Computed values

1. CrIrBe4 in F-43m: r²SCAN net spin moment 0.5 μB/atom